Calculated properties

AlTiSe3 (space group Cmc21)
functional: r²SCAN+rVV10
remark: the magnetic order is undecided
maximum on-site magnetic moment: 0.85 μ_B
μ0M: 0.10 T
magnitude of the spin polarisation P at the Fermi energy: 100 %
min(E_non-FM) − EFM: 3 meV per magnetic atom

BFeGa (space group Cmcm)
functional: DFT (r2SCAN)
remark: the magnetic order is undecided
maximum on-site magnetic moment: 2.03 μ_B
μ0M: 0.65 T
magnitude of the spin polarisation P at the Fermi energy: 33 %
min(E_non-FM) − EFM: 0.0 meV per magnetic atom

AcFeO3 (space group Imma)
functional: DFT (r2SCAN)
maximum on-site magnetic moment: 3.79 μ_B
μ0M: 0.00 T
min(E_non-FM) − EFM: -335 meV per magnetic atom

Al2FeGe (space group Amm2)
functional: DFT (r2SCAN)
maximum on-site magnetic moment: 1.43 μ_B
μ0M: 0.00 T
magnitude of the spin polarisation P at the Fermi energy: 0.00 %
min(E_non-FM) − EFM: -33 meV per magnetic atom